Task: estimate the PBE result for K2CdSiSe4 (I-4) (+1.5% uniaxial strain along [110]) (remark: without LO-TO splitting).
Answer: maximum zone-center phonon frequency (no LO-TO splitting) 394 cm-1